Calculated properties

compound	system	functional	remark	result
bare rutile TiO2(110)	C atom (in C6H14N; bonded to 3 H and C; one of 4 alike) of the adsorbed product of the step SiH3(NiPr2) → SiH3* + NiPr2*, coverage 0.87 per nm²	PBEsol ΔSCF on r2SCAN+rVV10 geometries	its lab check passed, but had no case like this; the product may have lower forms	core-level C 1s binding energy (from the vacuum level of the adsorbate-free surface, calibrated to one measured line) 289.92 eV
uncovered (0001) face of ruthenium	C atom (bonded to 3 H and C; one of 2 alike) of intact adsorbed HNEt2, coverage 0.99 × 10¹⁴ cm⁻²	r2SCAN ΔSCF on r2SCAN+rVV10 geometries	its lab check passed, but had no case like this	core-level C 1s binding energy (from the Fermi level, calibrated to one measured line) 284.72 eV
amorphous Si2N2O with 1.7 NH2, 3.4 OH and 3.4 NH per nm²	C atom (bonded to H and 2 C) of intact adsorbed hexafluoroacetylacetone (enol), coverage 0.85 per nm²	r2SCAN ΔSCF on r2SCAN+rVV10 geometries	its lab check passed, but had no case like this; one small patch, and a learned potential made the glass; the surface is metastable, as it has a lower form; at best metastable, as a reacted form is lower	core-level C 1s binding energy (from the vacuum level of the adsorbate-free surface, calibrated to one measured line) 289.66 eV
fluorinated m-HfO2(-111) slab with 18.3 F atoms per nm² of surface	C atom (bonded to 2 H and C, and to Hf of the surface) of intact adsorbed AlEt3, coverage 0.76 × 10¹⁴ cm⁻²	PBEsol ΔSCF on r2SCAN+rVV10 geometries	its lab check passed, but had no case like this; the surface is metastable, as it has a lower form; partly dissociated, with a bond stretched by over 18%; a bond of the surface opens	core-level C 1s binding energy (from the vacuum level of the adsorbate-free surface, calibrated to one measured line) 290.26 eV
(2×1)-reconstructed Ge(100) surface with one Ge–OH and one Ge–H per dimer, all Ge–OH on the same side of the row	C atom (in C2H4; bonded to 2 H and C, and to Ge of the surface; one of 2 alike) of reacted C2H4 (inserted into a surface Ge-Ge bond), coverage 0.78 × 10¹⁴ cm⁻²	HSE06 ΔSCF on r2SCAN+rVV10 geometries	other products may be lower	core-level C 1s binding energy (from the vacuum level of the adsorbate-free surface, calibrated to one measured line) 288.94 eV
(101) surface of α-cristobalite SiO2 bearing 2.4 trimethylsiloxy and 2.4 OH groups per square nanometer	C atom (in a molecule with no bond to the surface; bonded to 3 H and C) of intact adsorbed BuPO3H2, coverage 0.61 × 10¹⁴ cm⁻²	r2SCAN ΔSCF on r2SCAN+rVV10 geometries	its lab check passed, but had no case like this; one of several forms of this termination	core-level C 1s binding energy (from the vacuum level of the adsorbate-free surface, calibrated to one measured line) 290.07 eV
uncovered (110) face of copper	C atom (in C6H5CoO; bonded to O and Co, and to 2 Cu of the surface) of the adsorbed product of the step CoCp(CO)2 → Co(C5H5)(CO)* + CO*, coverage 0.93 × 10¹⁴ cm⁻²	r2SCAN ΔSCF on r2SCAN+rVV10 geometries	its lab check passed, but had no case like this; the product may have lower forms	core-level C 1s binding energy (from the Fermi level, calibrated to one measured line) 285.61 eV
AlN (10-10) face with all top aluminum sites singly occupied by NH2 and all top nitrogen sites singly occupied by hydrogen	C atom (bonded to 3 H and N; one of 8 alike) of intact adsorbed Hf(NMe2)4, coverage 1.08 × 10¹⁴ cm⁻²	r2SCAN ΔSCF on r2SCAN+rVV10 geometries	its lab check passed, but had no case like this	core-level C 1s binding energy (from the vacuum level of the adsorbate-free surface, calibrated to one measured line) 289.49 eV
uncovered (111) face of platinum	C atom (bonded to 2 H and C, and to Pt of the surface; one of 2 alike) of intact adsorbed C2H4, coverage 0.94 × 10¹⁴ cm⁻²	r2SCAN ΔSCF on r2SCAN+rVV10 geometries	-	core-level C 1s binding energy (from the Fermi level, calibrated to one measured line) 283.30 eV
unpassivated diamond (100) 2×1 with symmetric dimers	C atom (in C5H7O2; bonded to 3 H and C; one of 2 alike) of reacted acetylacetone (enol) (split into C5H7O2 (on C) and H (on C)), coverage 0.99 × 10¹⁴ cm⁻²	HSE06 ΔSCF on r2SCAN+rVV10 geometries	other products may be lower	core-level C 1s binding energy (from the vacuum level of the adsorbate-free surface, calibrated to one measured line) 290.11 eV; core-level C 1s binding-energy shift (relative to the substrate's own line) -0.89 eV
bare W(110)	C atom (in C2H5N; bonded to 2 H and N, and to 2 W of the surface) of the adsorbed product of the step NMe2* → MeN=CH2* + H* (earlier: NMe2 is adsorbed alone), coverage 0.88 per nm²	RPBE ΔSCF on r2SCAN+rVV10 geometries	its lab check passed, but had no case like this; the product may have lower forms	core-level C 1s binding energy (from the Fermi level, calibrated to one measured line) 285.16 eV
TaN(100) (cubic, clean, distorted)	C atom (bonded to H and 2 C, and to Ta of the surface; C-C 1.47 to 1.57 Å, C-surface Ta 2.28 Å) of intact adsorbed MgCp2, coverage 0.65 × 10¹⁴ cm⁻²	PBEsol ΔSCF on r2SCAN+rVV10 geometries	its lab check passed, but had no case like this; the thin slab distorts; the surface is metastable, as it has a lower form; partly dissociated, with a bond stretched by over 18%; the slab is probably too thin, so it may be 0.4 eV off	core-level C 1s binding energy (from the Fermi level, calibrated to one measured line) 284.07 eV
bare (0001) surface of α-Al2O3	C atom (bonded to 2 H, N and C; one of 2 alike) of intact adsorbed HNEt2, coverage 0.73 × 10¹⁴ cm⁻²	r2SCAN ΔSCF on r2SCAN+rVV10 geometries	-	core-level C 1s binding energy (from the vacuum level of the adsorbate-free surface, calibrated to one measured line) 291.54 eV
(0001)-oriented β-Si3N4 with surface concentrations of 6.0 × 10¹⁴ NH2/cm² and 6.0 × 10¹⁴ NH/cm²	C atom (in C8H20N3W; bonded to 3 H and C; one of 6 alike) of the adsorbed product of the step N-W(NtBu)2(NMe2)* + NH3 → N-W(NtBu)2(NH2)* + HNMe2 (earlier: W(NtBu)2(NMe2)2 binds at N-H and loses NMe2 as HNMe2), coverage 0.67 × 10¹⁴ cm⁻²	r2SCAN ΔSCF on r2SCAN+rVV10 geometries	its lab check passed, but had no case like this; the product may have lower forms	core-level C 1s binding energy (from the vacuum level of the adsorbate-free surface, calibrated to one measured line) 288.94 eV
(0001)-oriented hexagonal La2O3 with a hydroxylated surface carrying 10.0 OH sites per nm²	C atom (in CH3AlCl; bonded to 3 H and Al) of the adsorbed product of the step O-H* + AlMe2Cl → O-AlMeCl* + CH4, coverage 0.83 × 10¹⁴ cm⁻²	PBEsol ΔSCF on r2SCAN+rVV10 geometries	its lab check passed, but had no case like this; one of several forms of this termination; the surface is metastable, as it has a lower form; the product may have lower forms; a little less sure, as it converged slowly	core-level C 1s binding energy (from the vacuum level of the adsorbate-free surface, calibrated to one measured line) 287.62 eV
hydroxylated m-ZrO2(-111) slab with 4.5 bridge-bonded OH per nm² of surface	C atom (bonded to 2 H and 2 C) of intact adsorbed EtCOOH, coverage 0.75 × 10¹⁴ cm⁻²	PBEsol ΔSCF on r2SCAN+rVV10 geometries	its lab check passed, but had no case like this; at best metastable, as a reacted form is lower; a bond of the surface opens	core-level C 1s binding energy (from the vacuum level of the adsorbate-free surface, calibrated to one measured line) 290.21 eV
amorphous InGaZnO4 with 6.9 OH per nm²	C atom (in C6H17HfN2O; bonded to 3 H and C; one of 2 alike) of the adsorbed product of the step O-Hf(NEtMe)3* + H2O → O-Hf(NEtMe)2(OH)* + HNEtMe (earlier: Hf(NEtMe)4 binds at O-H and loses NEtMe as HNEtMe), coverage 0.86 per nm²	PBEsol ΔSCF on r2SCAN+rVV10 geometries	its lab check passed, but had no case like this; one small patch, and a learned potential made the glass; the surface is metastable, as it has a lower form; the product may have lower forms	core-level C 1s binding energy (from the vacuum level of the adsorbate-free surface, calibrated to one measured line) 289.03 eV
hydroxylated bixbyite In2O3(111), with 3.4 bridging OH per nm²	C atom (in C2H5O; bonded to 3 H and C) of the adsorbed product of the step OH* + EtOH → OEt* + H2O, coverage 0.56 per nm²	PBEsol ΔSCF on r2SCAN+rVV10 geometries	the product may have lower forms	core-level C 1s binding energy (from the vacuum level of the adsorbate-free surface, calibrated to one measured line) 289.18 eV
uncovered (110) face of molybdenum	C atom (bonded to H, 2 C and Mg, and to Mo of the surface; one of 2 alike) of intact adsorbed MgCp2, coverage 0.89 × 10¹⁴ cm⁻²	RPBE ΔSCF on r2SCAN+rVV10 geometries	its lab check passed, but had no case like this; partly dissociated, with a bond stretched by over 18%	core-level C 1s binding energy (from the Fermi level, calibrated to one measured line) 284.29 eV
uncovered (111) face of rhodium	C atom (bonded to 2 H, N and C; one of 2 alike) of intact adsorbed HNEt2, coverage 1.01 × 10¹⁴ cm⁻²	r2SCAN ΔSCF on r2SCAN+rVV10 geometries	its lab check passed, but had no case like this	core-level C 1s binding energy (from the Fermi level, calibrated to one measured line) 285.57 eV
bare 4H-SiC(11-20)	C atom (in C2H5O; bonded to 3 H and C) of reacted EtOH (split into C2H5O (on Si) and H (on C)), coverage 0.93 per nm²	HSE06 ΔSCF on r2SCAN+rVV10 geometries	other products may be lower	core-level C 1s binding energy (from the vacuum level of the adsorbate-free surface, calibrated to one measured line) 289.84 eV; core-level C 1s binding-energy shift (relative to the substrate's own line) 1.95 eV
bare (001) surface of C54-TiSi2	C atom (bonded to 3 H and N; one of 6 alike) of intact adsorbed ZrCp(NMe2)3, coverage 0.64 × 10¹⁴ cm⁻²	RPBE ΔSCF on r2SCAN+rVV10 geometries	its lab check passed, but had no case like this; the thin slab distorts; the surface is metastable, as it has a lower form; at best metastable, as a reacted form is lower	core-level C 1s binding energy (from the Fermi level, calibrated to one measured line) 285.85 eV
Si(100)-(2×1), with one H on each dimer atom	C atom (in C5H12CuNO; bonded to H, O and 2 C) of the adsorbed product of the step Si-H* + Cu(dmap)2 → Si-Cu(dmap)* + Hdmap (dmap = 1-dimethylamino-2-propoxo), coverage 0.85 per nm²	HSE06 ΔSCF on r2SCAN+rVV10 geometries	its lab check passed, but had no case like this; the product may have lower forms	core-level C 1s binding energy (from the vacuum level of the adsorbate-free surface, calibrated to one measured line) 290.35 eV
uncovered (0001) face of cobalt	C atom (bonded to O and W; one of 3 alike) of intact adsorbed W(CO)6, coverage 1.19 × 10¹⁴ cm⁻²	RPBE ΔSCF on r2SCAN+rVV10 geometries	its lab check passed, but had no case like this; at best metastable, as a reacted form is lower	core-level C 1s binding energy (from the Fermi level, calibrated to one measured line) 285.57 eV
uncovered (111) face of iridium	C atom (in C10H9Co2O4; bonded to O and Co; one of 2 alike) of reacted dicobalt hexacarbonyl tert-butylacetylene (split into C10H9Co2O4 (on Ir), 2 × CO (on Ir) and H (on Ir)), coverage 0.63 × 10¹⁴ cm⁻²	RPBE ΔSCF on r2SCAN+rVV10 geometries	its lab check passed, but had no case like this; other products may be lower	core-level C 1s binding energy (from the Fermi level, calibrated to one measured line) 285.59 eV
Ti3AlC(001)/monoclinic HfO2(001)/Ti3AlC(001)	C atom (bonded to 5 Ti at 2.01 to 2.13 Å; 2.1 Å from the defect's centre; 2.0 Å into the electrode from the electrode's outer plane) at a Ti vacancy (in the electrode's outer plane) in a stack	r2SCAN ΔSCF	atoms' shifts narrowly missed their lab check; one small model of the interface; atoms move off their sites; the stack's own moments are left out	core-level C 1s binding energy (from the Fermi level, calibrated to one measured line) 281.67 eV; core-level C 1s binding-energy shift (relative to the mean line inside the electrode without the defect) -0.31 eV